## fluorinated rutile GeO2(110) surface (5.6 terminal F/nm², 5.6 bridging F/nm²), surface O atom (bonded to 3 Ge; 3.1 Å below the surface's top heavy atom; one of 6 alike)
r2SCAN+rVV10 results
distance from O to its nearest bonded Ge neighbour: 1.84 Å
largest bond length d(O–Ge): 1.93 Å